DFT (LDA) predicts that tetragonal Cs2TiIBr4Cl in I4mm has a formation energy of -1.84 eV/atom. DFT (LDA) gives rhombohedral NaAgN2O6 in R-3 (remark: doubtful: it includes the strain energy of another functional's geometry) a formation energy of -0.88 eV/atom. r2SCAN+D3(BJ) predicts that monoclinic ordered Hf0.5Zr0.5PtSe2Te2 in Cm has a formation energy of -0.84 eV/atom. DFT (r2SCAN) predicts that cubic K2NaSb in F-43m has a formation energy of -0.55 eV/atom. DFT (r2SCAN) predicts that monoclinic InGa2BAs2P2 in Cm has a formation energy of -0.23 eV/atom. DFT-PBEsol gives rhombohedral Sn2Cd2ZnTe5 in R3m a formation energy of -0.18 eV/atom. BLYP predicts that orthorhombic Sr3Al2SnGe in Imm2 has a formation energy of -0.67 eV/atom. DFT (r2SCAN) gives tetragonal La2Zr2O5Te2 in I4/mmm a formation energy of -3.14 eV/atom. hybrid DFT (HSE06) gives rhombohedral Cd2Ga2O5 in R3m a formation energy of -1.40 eV/atom. hybrid DFT (HSE06) predicts that orthorhombic Al2TaAsO8 in Cmmm has a formation energy of -2.47 eV/atom. DFT (r2SCAN) gives monoclinic RaSe2 in C2/c a formation energy of -1.55 eV/atom. AM05 gives ZrTiC2 in Pmmn a formation energy of -0.84 eV/atom. hybrid DFT (HSE06) gives trigonal Mo2TaW2N5 in P3m1 (remark: doubtful: it includes the strain energy of another functional's geometry) a formation energy of -0.35 eV/atom. hybrid DFT (HSE06) gives Pb2AlTaO6 in Fm-3m a formation energy of -2.27 eV/atom. r2SCAN+rVV10 gives rhombohedral ordered Mg0.5Zn0.5S in R3m a formation energy of -1.33 eV/atom. PET-OMAD-S (machine-learned potential) predicts that monoclinic Cu3Si2 in C2/m has a formation energy of -0.01 eV/atom.